Simulation summary

| Crystal | System | Functional | Remark | Result |
|---|---|---|---|---|
| adsorbed CH2C(C)CC(CH)CH on Ru(10-15) | - | rev-vdW-DF2 | this method missed its lab check | ΔE_form (ref. CH4(g) and H2(g)) 7.07 eV |
| CH2CCCH adsorbed on Rh(211) | - | rev-vdW-DF2 | this method missed its lab check | ΔE_form (ref. CH4(g) and H2(g)) 3.60 eV |
| Mo(CO)5 adsorbed on Mo(111) | - | rev-vdW-DF2 | this method missed its lab check; some starts fell apart, so it may be short-lived | energy of formation from Mo(s), CH4(g), H2O(g) and H2(g) 5.22 eV |
| interstitial F in amorphous InGaZnO4 (cooled at 270 K/ps) | at a site where it rests at charge -1 as a fluoride ion, with F bonded to In at 2.17 Å, In at 2.17 Å, Zn at 2.27 Å, Fermi level at the conduction band minimum, against ½F2 | r2SCAN | a learned potential made the glass; not checked against measurements; one site in one model | E^f (q = -1) -3.17 eV |